Computed values

Compound & Symmetry & System & Functional & Remark & Defect formation energy [eV] \\
\hline
Cs2OsO2F4 & C2/m & neutral O vacancy, 36-atom cell, from the pure elements & SevenNet-l3i5 (machine-learned potential) & - & 2.71 \\
V12AuGa3 & Pmmm & neutral V vacancy (site 3 of 5), 32-atom cell, from the pure elements & r²SCAN+SOC & doubtful: it includes the strain energy of another functional's geometry & 2.03 \\